DFT results

cubic Sr2RuInO6 [Fm-3m] | HSE06 (remark: not the ground state) | magnetic moment per atom: 0.3 μB/atom
rhombohedral BiFeO3, -2% (10-10) biaxial strain | AM05 | magnetic moment per atom: 0.0 μB/atom [expt.: BiFeO3 (perovskite): saturation moment per atom 0.01 μB (in a saturating field, 5 K, weak ferromagnetism of canted antiferromagnet, epitaxial film, SQUID magnetometry)]
orthorhombic Cu2SnSiO6 [Pmm2], +2.25% shear deformation between [100] and [010] | PBEsol (remark: not the ground state; doubtful: it relaxed to a cell whose proportions differ from the given one's by over 8%) | magnetic moment per atom: 0.2 μB/atom
tetragonal Rb2VF4 [I4/mmm], +1% (001) biaxial strain | EV93 | magnetic moment per atom: 0.0 μB/atom
cubic MoMn2Al [Fm-3m] | MS2 (remark: doubtful) | magnetic moment per atom: 1.3 μB/atom
rhombohedral Gd3MoO6 [R-3] | HSE06 (remark: doubtful: the run may have ended in a false, metastable or unconverged electronic or spin state) | magnetic moment per atom: 2.2 μB/atom
tetragonal Mn3Co4Ge [I4/mmm], ε_biax = +1.6% in the (100) plane, all other strains zero | HSE06 | magnetic moment per atom: 2.3 μB/atom
monoclinic V2PtS4Se2 [C2/m] | r2SCAN | magnetic moment per atom: 0.2 μB/atom
tetragonal TaFeRh2 [P4/mmm] | r2SCAN | magnetic moment per atom: 0.7 μB/atom
cubic MnCo2Al [Fm-3m], ε_biax = +1.6% in the (001) plane, all other strains zero | r2SCAN-L | magnetic moment per atom: 1.0 μB/atom [expt.: unstrained MnCo2Al (L2_1 Heusler, Fm-3m): saturation moment per atom 1.01 μB]
orthorhombic SmNi2P2 [Fmmm] | HSE03 | magnetic moment per atom: 0.0 μB/atom
tetragonal LaTi2Ga2 [I4/mmm] | r2SCAN | magnetic moment per atom: 0.5 μB/atom
monoclinic Gd3CsNa2S6 [C2/m] | PBEsol | magnetic moment per atom: 1.8 μB/atom
tetragonal NaTiSe2 [I-4m2] | r2SCAN | magnetic moment per atom: 0.2 μB/atom
rhombohedral NaMnCl3 [R-3], +3% (11-20) biaxial strain | PBEsol | magnetic moment per atom: 1.0 μB/atom
Ba2VO4 [I4/mmm], +3% biaxial strain in the (100) plane, other dimensions held | PBEsol+SOC | magnetic moment per atom: 0.1 μB/atom
cubic VFe3 [Pm-3m] | PBEsol (remark: doubtful) | magnetic moment per atom: 0.7 μB/atom
TiZrVSe6 [R3] | r2SCAN+SOC | magnetic moment per atom: 0.1 μB/atom
orthorhombic MnInCd [Pmmm] | r2SCAN | magnetic moment per atom: 0.0 μB/atom
cubic CrSe2 [Pa-3] | LDA | magnetic moment per atom: 0.7 μB/atom
monoclinic Mn4SSe3 [Cm], cell parameters taken from Zn4SSe3 | PBEsol | magnetic moment per atom: 2.2 μB/atom
V2Mn3Al [Cmmm], -0.8% uniaxial strain along [100] | r2SCAN+rVV10 (remark: doubtful) | magnetic moment per atom: 0.7 μB/atom
FeIr7 [Fm-3m] | r2SCAN+SOC (remark: not the ground state) | magnetic moment per atom: 0.6 μB/atom
rhombohedral Na3MnH6 [R-3], ε_biax = -3.6% in the (11-20) plane, all other strains zero | r2SCAN+rVV10 | magnetic moment per atom: 0.2 μB/atom